Simulation summary

PBE gives CSi9 [Cm] (-2.4% uniaxial strain along [001]) a volume of 17.8 Å³ per atom.